Calculations on the reaction Cu(hfac)2* → Cu(CF3C(O)CC(CF3)O)(hfac)* + H* on Al/Cu-terminated η2-CuAl(001) (axes b < c < a) (hfac: hexafluoroacetylacetonate) with optB88-vdW//rev-vdW-DF2 (remark: the same calculation in rev-vdW-DF2 missed its lab check; it probably has a faster way to split; only an estimate, as no saddle converged; further bonds break past the saddle) yield an activation barrier from the adsorbed reactant of 1.12 eV and an energy of the transition state relative to the gas-phase reactant of -4.61 eV.